{"compound": "monoclinic HfO2", "space_group": "P21/c", "system": "interstitial Au, charge +3, atom: Au with 4 O at 1.98 to 1.99 Å and 2 Hf at 2.64 Å, part of the defect", "method": "r2SCAN", "ground-state partial charge on gold from Bader analysis [e]": 0.98}
{"compound": "additional gold atom in the amorphous W2C matrix", "system": "relaxed from the largest voids, mean over sites", "method": "r2SCAN", "remark": "a learned potential made the glass", "QTAIM charge of Au at the equilibrium position [e]": -0.78, "VB(Au), relaxed site [Å³]": 17.4, "on-site magnetic moment of gold in its relaxed configuration [μ_B]": 0.0, "minimum interatomic distance to Au at its resting site [Å]": 2.33}
{"compound": "cubic Nb", "space_group": "Im-3m, no. 229", "system": "Au substituting for Nb at the (112) coherent twin boundary, after sliding sideways from the ideal structure", "method": "r2SCAN", "Bader charge on Au at the site closest to the fault plane [e]": -1.62, "nearest-neighbour distance of Au at the site closest to the fault plane [Å]": 2.855, "Bader charge on Au in the bulk-like region far from the fault [e]": -1.65, "Au nearest-neighbour distance far from the fault plane [Å]": 2.898, "relaxation volume at a bulk-like site far from the fault plane [Å³]": -2.1}
{"compound": "tetragonal MoSi2 (molybdenum silicide)", "space_group": "I4/mmm, no. 139", "system": "gold diffusion via vacancies, on Mo's site, paired with a vacancy of Mo", "method": "r2SCAN", "q_Bader(Au) at the transition state [e]": -1.03, "magnetic moment of Au at the transition state [μ_B]": 0.0, "relaxation volume ΔV_rel at the transition state [Å³]": 14.8, "closest Au-Si contact in the saddle-point configuration [Å]": 2.54, "closest Au-Mo contact in the saddle-point configuration [Å]": 2.98}
{"compound": "one gold atom on an unsupported, defect-free monolayer of 1H-MoS2", "system": "where it lands", "method": "r²SCAN+rVV10", "Bader partial charge of gold [e]": -0.06, "Hirshfeld magnetic moment of Au [μ_B]": 0.65, "total magnetic moment [μ_B]": 1, "shortest Au–S distance d_min [Å]": 2.30}
{"compound": "single gold adatom on suspended monolayer HfSe2 (1T polytype) without defects", "system": "where it lands", "method": "r²SCAN+rVV10", "Bader partial charge of gold [e]": -0.24, "shortest Au–Se distance d_min [Å]": 2.42, "shortest Au–Hf distance d_min [Å]": 2.73}
{"compound": "cubic TiC (titanium carbide)", "space_group": "Fm-3m, no. 225", "system": "gold hopping between interstitial positions", "method": "r2SCAN", "net atomic charge of Au from Bader analysis, lowest-energy state [e]": -0.70, "magnetic moment of Au in the lowest-energy state [μ_B]": 0.0, "ground-state relaxation volume [Å³]": 24.8, "nearest gold-carbon separation in the lowest-energy state [Å]": 2.19, "nearest gold-titanium separation in the lowest-energy state [Å]": 2.42}
{"compound": "additional gold atom in the amorphous Pd78Cu6Si16 matrix", "system": "relaxed from the largest voids, mean over sites", "method": "r2SCAN", "remark": "a learned potential made the glass", "QTAIM charge of Au at the equilibrium position [e]": -0.28, "VB(Au), relaxed site [Å³]": 17.9, "on-site magnetic moment of gold in its relaxed configuration [μ_B]": 0.0, "minimum interatomic distance to Au at its resting site [Å]": 2.54}
{"compound": "single Au atom on unsupported 1H-phase MoTe2 monolayer with one substitutional O at an upper-face Te site", "system": "where it lands from below", "method": "r²SCAN+rVV10", "Bader partial charge of gold [e]": -0.23, "Hirshfeld magnetic moment of Au [μ_B]": 0.38, "total magnetic moment [μ_B]": 1, "shortest Au–Te distance d_min [Å]": 2.83}
{"compound": "Ir", "space_group": "Fm-3m", "system": "Au on Ir's site at the coherent twin boundary on (111)", "method": "r2SCAN", "Bader charge on Au at the site closest to the fault plane [e]": -0.13, "nearest-neighbour distance of Au at the site closest to the fault plane [Å]": 2.76, "Bader charge on Au in the bulk-like region far from the fault [e]": -0.12, "Au nearest-neighbour distance far from the fault plane [Å]": 2.759, "relaxation volume at a bulk-like site far from the fault plane [Å³]": 2.9}
{"compound": "hexagonal TaSi2 (tantalum silicide)", "space_group": "P6222, no. 180", "system": "gold diffusion via vacancies, on Si's site, paired with a vacancy of Si", "method": "r2SCAN", "net atomic charge of Au from Bader analysis, lowest-energy state [e]": -0.98, "magnetic moment of Au in the lowest-energy state [μ_B]": 0.0, "ground-state relaxation volume [Å³]": 5.5, "nearest gold-silicon separation in the lowest-energy state [Å]": 2.62, "nearest gold-tantalum separation in the lowest-energy state [Å]": 2.68}
{"compound": "single Au atom on unsupported 1H-phase WSe2 monolayer with one substitutional O at an upper-face Se site", "system": "where it lands from below", "method": "r²SCAN+rVV10", "Bader partial charge of gold [e]": -0.14, "Hirshfeld magnetic moment of Au [μ_B]": 0.65, "total magnetic moment [μ_B]": 1, "shortest Au–Se distance d_min [Å]": 2.50}